Calculated properties

* Hf4CN3 (Pm-3m): r2SCAN energy below which phonons contribute half of the electrical resistivity at 77 K 14 meV
* melilite-type MgSr<sub>2</sub>Ge<sub>2</sub>O<sub>7</sub>, Ge 3d photoelectron line, reference: germanium, in space group 227: r2SCAN VBM-referenced binding energy (BE) 28.00 eV, core-level shift -1.36 eV, initial-state CLS -2.76 eV, final-state part of the XPS binding energy shift 1.40 eV
* orthorhombic AlYC (Cmcm): r2SCAN electron–phonon coupling constant λ 0.18, relative contribution of the three lowest phonon branches to λ 24 %, critical temperature for superconductivity 0.00 K, anisotropic T<sub>c</sub> 0.00 K, Sommerfeld constant γ including the electron-phonon factor (1 + λ) 1.0 mJ/(K² mol of formula units), spin-summed Fermi-level DOS 0.12 per eV per atom
* Zn2Ni3O8 (C2/m), at 300 K: r2SCAN+U third- to second-order force ratio F<sub>3</sub>/F<sub>2</sub> in percent at classical thermal displacements 13, four-phonon percentage of the total scattering rate of heat-carrying phonons 6, percentage contribution of tunneling to thermal conductivity 2